First-principles data

At the DD-PBE0 on HSE06 geometries level, the beryllium–vacancy pair in cubic diamond (carbon) (charge -1, spin 1/2, about Cs symmetry, nucleus: C with 3 C at 1.51 to 1.53 Å and 1 Be at 1.74 Å, 4.02 Å from the atom with the most spin) shows an isotropic HFCC for ¹³C of 40.8 MHz, a dipolar part of the ¹³C hyperfine interaction, (A∥ − A_iso)/2 of 8.27 MHz and a Voronoi atomic spin population ρ of 0.067 electrons. At the DFT-HSE06 level, molybdenum at an interstitial site in 4H-silicon carbide (4H polytype, charge +3, spin 3/2, about C3v symmetry, nucleus: C with 4 Si at 1.88 to 2.06 Å and 1 Mo at 2.11 Å, 2.11 Å from the atom with the most spin, mean of 3 alike) (remark: the ground state is unsure) shows an isotropic HFCC for ¹³C of 1.87 MHz, a dipolar part of the ¹³C hyperfine interaction, (A∥ − A_iso)/2 of -3.11 MHz, a Voronoi atomic spin population ρ of 0.219 electrons, a local s-channel spin population (PAW-sphere projection) of 0.004 electrons and a l = 1 component of the spin population in the atom's PAW sphere of 0.105 electrons. According to PBEsol on HSE06 geometries, a carbon atom occupying an oxygen lattice site in bixbyite indium(III) oxide (charge +3, spin 1/2, about C1 symmetry, nucleus: C with 2 O at 1.28 Å and 1 In at 2.12 Å, part of the defect, 2.12 Å from the atom with the most spin) (remark: this charge is never the stable one) has an isotropic HFCC for ¹³C of 82.2 MHz, a dipolar part of the ¹³C hyperfine interaction, (A∥ − A_iso)/2 of 6.12 MHz and a Voronoi atomic spin population ρ of 0.062 electrons. At the DFT-HSE06 level, a pair made of a silicon atom occupying a hafnium lattice site and a carbon atom occupying an oxygen lattice site in baddeleyite-type hafnia (charge -1, spin 1/2, on the O site with 4 Hf at a mean 2.20 Å, about C1 symmetry, nucleus: C with 1 Si at 1.85 Å and 3 Hf at 2.33 to 2.51 Å, part of the defect and with the most spin) (remark: this charge is never the stable one) shows an isotropic HFCC for ¹³C of 47.5 MHz, a dipolar part of the ¹³C hyperfine interaction, (A∥ − A_iso)/2 of 59.7 MHz, a Voronoi atomic spin population ρ of 0.715 electrons, a local s-channel spin population (PAW-sphere projection) of 0.019 electrons and a l = 1 component of the spin population in the atom's PAW sphere of 0.340 electrons.